{"formula": "MoW3", "sg": "Fm-3m", "xc": "PBE", "remark": "doubtful: it includes the strain energy of another functional's geometry", "ΔH_mix from the Im-3m end members Mo and W [meV atom⁻¹]": -4.284}